crystal, case, theory, remark, mean bond distance around Al [Å], length of the shortest bond to any aluminum atom [Å], CN_eff(Al), maximum atomic displacement of Al relative to its ideal position [Å], maximum atomic displacement of O relative to its ideal position [Å]
"BaTiO₃ (perovskite, 8 f.u. cell, 4 Y in place of Ba, 4 Al in place of Ti)", "one quasirandom arrangement, vanishing stress tensor, sp. gr. P1", r2SCAN+rVV10, not checked against measurements, 1.939, 1.897, 5.9, 0.11, 0.45